Simulation summary

formula  space group  case  theory  remark  result
MgYScAl intermetallic  #216  -  SevenNet-0 (machine-learned potential)  -  longitudinal speed of sound in a polycrystal 5.229 km/s; transverse speed of sound in a polycrystal 2.583 km/s; elastic Debye temperature 303.7 K
MnP-type PdSi  Pnma  -3.6% uniaxial strain along [001], other dimensions held  DFT-HSE06  without LO-TO splitting  highest zone-center phonon 408 cm⁻¹
tantalum nickel silicide TaNiSi  #216  (001) in-plane biaxial strain of -2%  TM  -  volume 14.4 Å³ per atom
Ge2O3  #14  -  DFT-r2SCAN  -  volume 10.9 Å³ per atom